{"compound": "Pd3Si-terminated Fe2P-type Pd2Si(0001) / 7 atomic planes of Ta-terminated rock-salt TaN(111) / Pd3Si-terminated Fe2P-type Pd2Si(0001) junction", "system": "written from the bottom layer up, lattice-matched with 1:4:1 surface cells, strains up to 2.7%, close-packed rows misoriented by 9° at the lower interface and 9° at the upper, upper lead in the same crystal orientation as the lower", "method": "r2SCAN meta-GGA", "remark": "an idealized interface; a layer is distorted or partly rebuilt; a lower structure may exist", "bottom Pd2Si net charge per area (Bader partitioning) [e/nm²]": -6.1, "net Bader charge of the TaN normalised by interface area [e/nm²]": 12.2, "areal net Bader charge of the upper Pd2Si [e/nm²]": -6.1}